crystal; symmetry; system; method; remark; result
La5AuSn2; Pbam; (010) surface, 12.8 Å film; WC; doubtful: it includes the strain energy of another functional's geometry; surface energy γ 1.06 J m-2
MgGa (0 0 1); Cmcm, orthorhombic; 10.3 Å thick; DFT-PBEsol; -; workfunction 4.16 eV
Ca2Rh (1 0 1); I4/mcm, tetragonal; 4.6 Å thick; DFT (r2SCAN); -; surface energy γ 0.70 J m-2
Zr4AsN2S; P-6m2; (11-20) surface, 6.8 Å film; r²SCAN+D3(BJ); -; surface energy γ 2.10 J m-2
HgBi2 (10-10); P-3m1, trigonal; 3.9 Å thick; HISS+SOC; -; theoretical bandgap 0.00 eV
LaFe2Si; R3m, rhombohedral; -; DFT (r2SCAN); -; "average DOS within approximately ±0.4 eV of the Fermi level 0.721 states/eV per atom; spin polarisation near the Fermi level -30.70 %; largest single-site spin moment (m_max) 2.527 μ_B"
TiNbC2; P4/mmm, tetragonal; neutral interstitial B atom, 32 atoms per supercell; DFT-PBEsol; -; average DOS within approximately ±0.4 eV of the Fermi level 0.320 states/eV per atom
Co3NiAl3; R3m; (11-20) surface, 5.3 Å film; DFT (r2SCAN); -; total magnetic moment per atom 0.83 μ_B/atom
TiSnPtS6; R3, rhombohedral; two-dimensional crystal, N = 3 layers; HSEsol; -; harmonic average of the effective mass of holes over crystal directions 0.519 m₀
PtGaAl4 (1 1 0); I41/amd, tetragonal; 4.2 Å thick; TASK; -; average DOS within approximately ±0.2 eV of the Fermi level 0.344 states/eV per atom
TaNi2; Fmmm; -; hybrid DFT (HSE06); -; theoretical bandgap 0.00 eV
MgZrZn2; -; (110) thin film, thickness ~9 Å, In replacing the outermost Mg atoms; DFT (r2SCAN); -; average DOS within approximately ±0.2 eV of the Fermi level 0.595 states/eV per atom